DFT results

## tetragonal Al2NP (P-4m2)
PET-MAD-S 1.6 (machine-learned potential) results
B_0: 134 GPa

## full-Heusler Ni2MnSb
PET-OMat-S (machine-learned potential) results
B_0: 130 GPa

## orthorhombic SrCaRu2O6 (Amm2)
MACE-MPA-0 (machine-learned potential) results
B_0: 151 GPa

## tetragonal ordered Sc0.5Ga0.5N (P4/mmm)
PW91 results
B_0: 198 GPa

## hexagonal WS2 (P63/mmc)
PBE+D3(BJ) results
B_0: 66 GPa
measured: bulk modulus = 61 GPa

## hexagonal InGaO3 (P63/mmc)
PBE+D3(BJ) results
B_0: 173 GPa

## cubic SrEu3O4 (Pm-3m)
PET-OMat-S (machine-learned potential) results
B_0: 97 GPa

## monoclinic Zr3CN2 (C2/m), C2/m order with 44% unlike pairs
SevenNet-l3i5 (machine-learned potential) results
B_0: 233 GPa